Simulation summary

Compound, System, Method, Remark, Result
amorphous SiO₂ with 4.1×10¹⁴ OH/cm², "reaction O-H* + SiHCl3 → O-SiHCl2* + HCl (first ligand exchange), slab model with a 1.45 nm² lateral cell", RPBE//r2SCAN+rVV10, r2SCAN+rVV10 missed its lab check on barriers; one patch of a glass that a learned potential made, "barrier height referenced to the adsorbed state 0.88 eV; transition-state energy relative to the separated reactants 1.20 eV; Ea,rev (from adsorbed products) 1.13 eV; overall kinetic barrier for reaction and desorption (largest cumulative climb between any state and a later one) 1.20 eV"
Si(110):H (1 H per top Si), "etch step (*Si)(*SiH)2SiH + CF3(g) → (*Si)(*SiH)2Si• + CHF3(g) (CF3• taking H), simulation box with 1.25 nm² in-plane area", HSE06-D3(BJ)//r2SCAN+rVV10, this method missed its lab check on barriers; semilocal DFT tends to lower or remove radicals' barriers, "E_act (adsorbed reactants → TS) 0.06 eV; transition-state energy relative to the separated reactants -0.08 eV; Ea,rev (from adsorbed products) 1.34 eV; overall barrier height (greatest energy of any state above any preceding one, desorption steps included) 0.16 eV"